DFT results

HfSeS in P3m1, two-dimensional crystal, 4-layer stack by LAK (remark: doubtful) -> EA 4.93 eV
Ni4AgZn5 in P4/mmm, Fe_Ni (site 2 of 2), doped with 12.5% iron by DFT-PBE -> density of electronic states g(E) within roughly 0.4 eV on either side of the Fermi level 0.469 states/eV per atom, spin polarization ratio near the Fermi energy -21.14 %, net magnetic moment of the simulation cell (spin only) 1.899 μB, largest atomic spin magnetic moment 2.158 μB
zincblende cadmium selenide(110) slab, thickness t = 10.9 Å by DFT-PBE -> EA 4.47 eV [experiment: CdSe (hexagonal, P63mc): electron affinity = 4.95 eV]
ordered CdTe0.5Se0.5 in P-4m2 by PBE+D3(BJ) -> Debye temperature ΘD from the average sound velocity 159.9 K
ordered Sn0.25Si0.75 in P-4m2 by DFT-PBEsol -> calculated density 4.644 g/cm³, average nearest-neighbour interatomic distance 2.611 Å, unit-cell parameter a 5.074 Å, unit-cell edge length c 2.819 Å, avg. distance from Sn to its 6 NNs 2.745 Å, avg. distance from Si to its 6 NNs 2.688 Å
SnCSi22 in Amm2 by PET-MAD-S 1.6 (machine-learned potential) -> formation energy 0.08 eV per atom
ordered Sn0.5Ge0.5O2 in Cmmm by DFT-PBE -> G_VRH 98.82 GPa, VRH Young's modulus 252.3 GPa
ordered Bi2Se1.5S1.5 in P2/m by r2SCAN+D4 -> electron band mass 0.20 m_e
NbPbS2 in P63/mmc, Se substituting for S, 25% Se by DFT-PBE (remark: doubtful) -> density of electronic states g(E) within roughly 0.4 eV on either side of the Fermi level 0.352 states/eV per atom
ordered Mg0.5Cd0.5Se in I-42d, Sb_Se, 1 out of 16 by PBE0 (remark: doubtful) -> calculated max. energy gap near EF 1.159 eV, net magnetic moment of the simulation cell (spin only) 1 μB, largest atomic spin magnetic moment 0.309 μB
GeSi2C2Sn(100) slab in I-4m2, thickness t = 5.2 Å by DFT-r2SCAN -> work function φ 5.07 eV
bismuth telluride iodide (BiTeI) in P63mc, two-dimensional crystal, 1 monolayer by PBE+D3(BJ) -> electron band mass 0.19 m_e
InGaS2, sheet by SCAN -> calculated energy gap 2.71 eV
AgCuAl(11-20) slab in R3m, thickness t = 5.7 Å by DFT-PBE -> average nearest-neighbour interatomic distance 2.519 Å, film thickness (nucleus to nucleus) 4.332 Å, shortest interatomic distance 2.439 Å
α-lead difluoride(010) slab in Pnma, thickness t = 3.9 Å by MACE-MPA-0 (machine-learned potential) -> surface energy σ 0.21 J m⁻²
Ga3As2Sb(11-20) slab in P3m1, thickness t = 8.3 Å by LAK -> valence band maximum below the vacuum level 5.01 eV